First-principles data

Crystal; Symmetry; System; Theory; Remark; Result
wurtzite aluminium nitride; -; Sc-on-Al substitution neighboring the N vacancy, charge +2, spin 1/2, about Cs symmetry, nucleus: N with 4 Al at 1.82 to 1.91 Å, 4.71 Å from the atom with the most spin, mean of 2 alike; r2SCAN on HSE06 geometries; in a test radical the isotropic part was over 25% off the all-electron value; "¹⁴N Fermi contact hyperfine constant 4.65 MHz; nitrogen-14 anisotropic hyperfine parameter (A∥ − a)/2 1.44 MHz"
zinc blende boron nitride; -; S-on-N substitution neighboring the N vacancy, charge +1, spin 1/2, about Cs symmetry, nucleus: N with 4 B at 1.54 to 1.56 Å, 3.15 Å from the atom with the most spin, mean of 2 alike; DD-PBE0 on HSE06 geometries; a lower, rearranged state exists; "¹⁴N Fermi contact hyperfine constant 9.86 MHz; nitrogen-14 anisotropic hyperfine parameter (A∥ − a)/2 1.20 MHz; ¹⁴N NQCC -0.22 MHz; net spin within the atom's Voronoi cell 0.020 electrons"
wurtzite GaN; P63mc; Li on Ga's site next to interstitial F, charge -2, spin 1/2, about Cs symmetry, nucleus: N with 4 Ga at 1.93 to 1.98 Å, 2.84 Å from the atom with the most spin, mean of 2 alike; PBEsol on HSE06 geometries; -; "¹⁴N Fermi contact hyperfine constant 1.94 MHz; nitrogen-14 anisotropic hyperfine parameter (A∥ − a)/2 1.24 MHz; ¹⁴N NQCC -0.42 MHz; net spin within the atom's Voronoi cell 0.020 electrons"